Q: What does r²SCAN give for the (10-10) surface plane of Cu7Ni2 in P-31m (7.5 Å film)?
A: The mean distance to the nearest neighbour is 2.420 Å, the distance between the film's outermost nuclei is 6.145 Å and the shortest distance between two atoms is 2.345 Å.

Task: estimate the rev-vdW-DF2 result for the (11-20) surface of ScO in R-3m (13.1 Å film) (remark: doubtful: it includes the strain energy of another functional's geometry).
Answer: surface energy 1.26 J/m2